Calculated properties

According to HSE06 at r2SCAN's lattice, a N–H defect pair (N_P–H_i) in InP (trigonal C_3v center, charge q = 0) has a H–N bond length at the defect (64-site supercell, single k-point) of 1.031 Å.